formula; case; functional; remark; result
GaSb (F-43m) with Be on 1.56% of the Ga sites (2.7×10²⁰ cm⁻³); periodic array of neutral dopants, at the undoped r2SCAN+rVV10 lattice, no spin-orbit coupling; LAK on r2SCAN geometries; not checked against measurements; "penetration of the Fermi level into the valence band 0.162 eV; conduction band edge energy measured from the Fermi level 0.930 eV"
bulk BP (F-43m) in which Be substitutes for 6.25% of the B (N_Be = 2.7×10²¹ cm⁻³); periodic array of neutral dopants, at the undoped r2SCAN lattice, no spin-orbit coupling; HSE06 on r2SCAN geometries; not checked against measurements; "Fermi level depth below the valence band maximum (undoped host, rigid-band approximation, same hole concentration) 0.554 eV; DOS at the Fermi level in the rigid-band approximation (undoped host, same hole density) 7.7e+21 per eV per cm³"
2H-MoSe2 (P63/mmc) with Sb on 1% of the Se sites (3.2×10²⁰ cm⁻³); bulk layered crystal, periodic array of neutral dopants, at the undoped r2SCAN+rVV10 lattice, no spin-orbit coupling; TASK on r2SCAN+rVV10 geometries; not checked against measurements; "Fermi level depth below the valence band maximum (undoped host, rigid-band approximation, same hole concentration) 0.190 eV; DOS at the Fermi level in the rigid-band approximation (undoped host, same hole density) 2.6e+21 per eV per cm³"
InSb (F-43m) with Cd on 6.25% of the In sites (9.0×10²⁰ cm⁻³); periodic array of neutral dopants, at the undoped r2SCAN+rVV10 lattice, no spin-orbit coupling; r2SCAN; not checked against measurements; "penetration of the Fermi level into the valence band 0.292 eV; conduction band edge energy measured from the Fermi level 0.423 eV"